DFT results

Q: What does transition-state theory on RPBE give for a Rh monomer at a close-packed step on Ni(100) (remark: the same calculation in r2SCAN+rVV10 missed its lab check on barriers)?
A: The rate per path of descending the step by a hop (25 °C) is 6.2e-09 s⁻¹, the rate per path of descending the step by a hop (100 °C) is 9e-05 s⁻¹, the rate per path of descending the step by a hop (250 °C) is 4.9 s⁻¹ and the rate per path of descending the step by a hop (400 °C) is 2100 s⁻¹.

Task: estimate the transition-state theory on PBEsol with r²SCAN+rVV10's prefactor result for a lone Ag adatom on stepped Ir(111) at the B step (triangular microfacet) (remark: the same calculation in r2SCAN+rVV10 missed its lab check on barriers).
Answer: rate per path of descending the step by a hop (25 °C) 1.6e+06 s⁻¹, rate per path of descending the step by a hop (100 °C) 2.5e+07 s⁻¹, rate per path of descending the step by a hop (250 °C) 5.8e+08 s⁻¹ and rate per path of descending the step by a hop (400 °C) 3.3e+09 s⁻¹

Q: What does transition-state theory on RPBE with r²SCAN+rVV10's prefactor give for a Cu monomer at a close-packed step on Pt(100) (remark: the same calculation in r2SCAN+rVV10 missed its lab check on barriers)?
A: The rate per path of descending the step by a hop (25 °C) is 9.7 s⁻¹, the rate per path of descending the step by a hop (100 °C) is 2100 s⁻¹, the rate per path of descending the step by a hop (250 °C) is 950000 s⁻¹ and the rate per path of descending the step by a hop (400 °C) is 2.8e+07 s⁻¹.

Q: What does transition-state theory on PBEsol give for a lone Zr adatom on stepped Pd(111) at the B step (triangular microfacet) (remark: the same calculation in r2SCAN+rVV10 missed its lab check on barriers; the adatom is metastable, as it's lower once it enters or rearranges the surface; the program warned about an electronic state)?
A: The rate per path of descending the step by a hop (25 °C) is 4.2e-09 s⁻¹, the rate per path of descending the step by a hop (100 °C) is 5.6e-05 s⁻¹, the rate per path of descending the step by a hop (250 °C) is 2.8 s⁻¹ and the rate per path of descending the step by a hop (400 °C) is 1100 s⁻¹.